[hybrid DFT (HSE06)] β-ZrSi [Cmcm]: DOS within ~0.4 eV of EF = 0.265 states/eV per atom